First-principles data

With r²SCAN, we obtain for a Zn atom (bonded to 4 O; 3.93 Å from the defect) at an O vacancy (charge 0; the missing O was bonded to 1 Ga and 2 Zn; nearest metals Ga at 1.6 Å, Zn at 1.7 Å, Zn at 2.1 Å, Zn at 2.9 Å and Ga at 3.0 Å) in amorphous InGaZnO4 of low density (5.24 g/cm³) (remark: not checked against measurements; a learned potential made the glass; includes a lasting rearrangement of the glass; with the core hole its sign may differ) a Zn 1s XPS binding energy shift (initial-state approximation) referenced to the mean of all Zn sites in the defect-free film of -0.08 eV and a Zn 1s binding energy shift in the initial-state approximation, relative to the same atom without the defect of 0.03 eV.